Task: estimate the DFT (PBE) result for AgCuHgI₄ in P222 (under biaxial strain of +2% in the (001) plane).
Answer: maximum first-shell Ag–neighbour separation r_max 2.863 angstrom and εzz (z normal to the (001) plane) -2.350 %

Q: What does DFT (r2SCAN) give for Ag₄Bi in Ccce (under an applied pressure of 0.5 GPa)?
A: The maximum first-shell Ag–neighbour separation r_max is 2.955 angstrom and the ΔV/V0 is -0.645 %.

Task: estimate the DFT (PBEsol) result for Ag₅In₃Sb₄ in Pmm2 (under biaxial strain of -1.6% in the (001) plane).
Answer: maximum first-shell Ag–neighbour separation r_max 3.397 angstrom and εzz (z normal to the (001) plane) 2.340 %

Q: What does DFT (PBE) give for AlAg in C2/m (under biaxial strain of +0.5% in the (100) plane)?
A: The maximum first-shell Ag–neighbour separation r_max is 3.017 angstrom and the εzz (z normal to the (100) plane) is -0.788 %.